Crystal, Case, Method, Remark, Result
unsupported (110) nanosheet comprising 4 cationic layers of t-Hf0.5Zr0.5O2 (P42/nmc), "indexed on a 3.6 × 3.6 × 5.2 Å cell, Hf and Zr in alternate planes, with 2 H2O taken up on each face per 26 Å² cell", HSE06 on r2SCAN+rVV10 geometries, not checked against measurements; sensitive to the arrangement of H; the k-mesh can miss a band edge, ionisation energy I (mean of top and bottom faces) 6.63 eV; average electron affinity (EA) of the top and bottom surfaces 0.75 eV; calculated bandgap (counting any surface states) 5.89 eV
Pca2_1 HfO2 (101) slab in vacuum (8 cation layers), "polar axis c, with 2 × (OH⁻ added on the positive face and H⁺ added on the negative face) per 36 Å² cell", one-shot HSE06 on r2SCAN+rVV10 orbitals and geometries, not checked against measurements; sensitive to the arrangement of H; the k-mesh can miss a band edge, ionization potential (IP) on the positive-polarization side 6.02 eV; ionization potential of the negatively polarized surface 6.02 eV; electron affinity of the positive polar surface 1.22 eV; electron affinity (negative polarization face) 1.22 eV; calculated bandgap (counting any surface states) 4.80 eV
a free-standing (-111) film of 3 cation layers cut from monoclinic (P21/c) ZrO2, with 4 H2O taken up on each face per 44 Å² cell, r2SCAN+rVV10, the same calculation in HSE06 missed its lab check; some molecules are loosely bound and turn easily; sensitive to the arrangement of H; the k-mesh can miss a band edge, ionization energy from the bulk VBM at the surface with the higher vacuum level 6.56 eV; ionisation potential from the bulk valence band maximum at the lower-vacuum-level face 5.64 eV